Calculated properties

amorphous In-Zn-O with In:Zn = 2:1, In atom (with a share of the trapped electrons; neighbours O at 2.11, 2.17, 2.20, 2.27 and 2.34 Å; nearest metal In at 2.87 Å; 2.09 Å from the defect) at an O vacancy (charge 0; the missing O was bonded to 3 In; nearest metals In at 1.7 Å, In at 2.1 Å, In at 3.4 Å, In at 3.6 Å and In at 3.8 Å) | r2SCAN ΔSCF (remark: not checked against measurements; a learned potential made the glass; it may ionize in a larger cell) | core-electron binding energy shift ΔCEBE of In 3d from the In mean in the defect-free film: -0.61 eV
amorphous phase of In-Ga-Zn-O with 3:2:1 cation stoichiometry, In atom (neighbours O at 2.11, 2.14, 2.18, 2.20, 2.29 and 2.36 Å; nearest metal Ga at 2.96 Å), defect-free, quenched sample 5 | r2SCAN ΔSCF (remark: not checked against measurements; a learned potential made the glass) | core-electron binding energy shift ΔCEBE of In 3d from the In mean in the defect-free film: 0.07 eV
amorphous InGaZnO4 generated with a cooling rate of 3 K/ps, In atom (with a share of the trapped electrons; neighbours O at 2.26, 2.32, 2.33 and 2.51 Å; nearest metal Zn at 2.93 Å; 1.63 Å from the defect) at an O vacancy (charge 0; the missing O was bonded to 1 In, 1 Ga and 1 Zn; nearest metals Zn at 1.5 Å, In at 1.6 Å, Ga at 2.6 Å, Ga at 3.3 Å and In at 3.7 Å) | r2SCAN ΔSCF (remark: not checked against measurements; a learned potential made the glass) | core-electron binding energy shift ΔCEBE of In 3d from the In mean in the defect-free film: -0.29 eV